Calculated properties

At the PBEsol level, indium substituting for antimony (In_Sb) in tetragonal TiHfSb (space group P4/nmm, No. 129) (1 of 8 replaced) shows a density of states N(E) averaged over approximately E_F ± 0.4 eV of 0.654 states/eV per atom.